Computed values

Within rev-vdW-DF2, one antimony atom incorporated on the nickel sublattice of NiSi at 5.0 Å below the Ni/Si-terminated (010) face (indexed with b < a < c) is found to have a height of Sb relative to the top atomic plane of the clean surface of -4.83 Å, a Δr(Sb) relative to the lattice site of 0.17 Å, a distance from the antimony atom to its nearest silicon neighbor of 2.57 Å, a distance from the antimony atom to its nearest nickel neighbor of 2.65 Å, a Bader charge of the antimony atom of 0.07 e and a maximum atomic displacement d_max in the host of 0.49 Å.
Within rev-vdW-DF2, a single Sb-for-Ti substitution 4.2 Å deep in the Si-terminated C49-TiSi2(021) slab (axes a < c < b) (remark: the real surface would probably be partly covered by its own adatoms) is found to have a height of Sb relative to the top atomic plane of the clean surface of -3.83 Å, a Δr(Sb) relative to the lattice site of 0.43 Å, a distance from the antimony atom to its nearest silicon neighbor of 2.61 Å, a distance from the antimony atom to its nearest titanium neighbor of 3.08 Å, a Bader charge of the antimony atom of 0.20 e and a maximum atomic displacement d_max in the host of 0.32 Å.